Calculated properties

DFT (PBEsol) run on CaMnCr4Se8 (space group F-43m) finished: E_form = -0.59 eV per atom